{"formula": "sc arsenic", "xc": "GGA-PBEsol", "electronic density of states near the Fermi level (within about 0.2 eV) [states/eV per atom]": 0.422, "avg. Fermi velocity vF [10⁵ m/s]": 16.03}
{"formula": "yttrium hexaboride (YB6)", "sg": "No. 221", "xc": "GGA-PBE", "Fermi-level density of states [states/eV per atom]": 0.123}
{"formula": "Pb2HfZrO6", "sg": "No. 123", "xc": "MACE-MPA-0 (machine-learned potential)", "polycrystalline shear modulus in the Voigt-Reuss-Hill approximation [GPa]": 79.91, "polycrystalline Young's modulus (Hill) [GPa]": 206.6, "single-crystal elastic constant C11 [GPa]": 267.6, "single-crystal elastic constant C12 [GPa]": 134.9, "single-crystal elastic constant C13 [GPa]": 95.48, "single-crystal elastic constant C33 [GPa]": 307.3}
{"formula": "VNiF", "sg": "R3m", "case": "-0.75% biaxial strain in the (0001) plane", "xc": "TPSS", "electronic density of states near the Fermi level (within about 0.2 eV) [states/eV per atom]": 0.915, "avg. Fermi velocity vF [10⁵ m/s]": 2.803}
{"formula": "Ti4CN3", "sg": "No. 47", "case": "at 9 GPa", "xc": "GGA-PBEsol", "electronic density of states near the Fermi level (within about 0.4 eV) [states/eV per atom]": 0.345}
{"formula": "LaBiAl2O6", "sg": "No. 225", "case": "on the lattice of LaLuAl2O6", "xc": "RPBE", "me* [m₀]": 0.26}
{"formula": "ScAlN2", "sg": "No. 156", "case": "on the lattice of GaAlN2", "xc": "GGA-PBE", "remark": "without LO-TO splitting", "maximum zone-center phonon frequency (no LO-TO splitting) [1/cm]": 763}
{"formula": "Cs2RbYCl6", "sg": "Fm-3m", "xc": "GGA-PBEsol", "remark": "doubtful", "direction-averaged hole mass mh (harmonic mean) [m₀]": 2.915}
{"formula": "wurtzite-derived zinc silicon nitride", "case": "at 15 GPa", "xc": "GGA-PBEsol", "me* [m₀]": 0.37}
{"formula": "TlNaNiF4", "sg": "I4mm", "xc": "LDA+U", "largest local spin magnetic moment μ_spin [Bohr magnetons]": 1.765}
{"formula": "Ga2In3YN6", "sg": "No. 38", "xc": "PET-OMAD-S (machine-learned potential)", "lowest zone-centre optic mode frequency (negative when imaginary) [1/cm]": -215.2}
{"formula": "Hf2SeTe3", "sg": "No. 6", "xc": "PW91", "formation energy [eV atom⁻¹]": -0.98}
{"formula": "TlAlPAs", "sg": "No. 9", "xc": "GGA-PBEsol", "density [g/cm³]": 5.663, "mean distance to the closest neighbouring atom [Å]": 2.452, "lattice parameter a [Å]": 8.253, "length of lattice vector b [Å]": 8.251, "c-axis lattice parameter [Å]": 7.104, "β angle of the conventional unit cell [deg]": 125.1}
{"formula": "MoZrV2Si4", "sg": "No. 25", "xc": "GGA-PBEsol", "electronic density of states near the Fermi level (within about 0.2 eV) [states/eV per atom]": 0.654}
{"formula": "CaMnO2", "sg": "No. 141", "xc": "BLYP", "magnetic moment [μB/atom]": 0.00}
{"formula": "ZrOTe", "sg": "P-4m2", "xc": "GGA-PBEsol", "atomic volume [Å³/atom]": 23.1}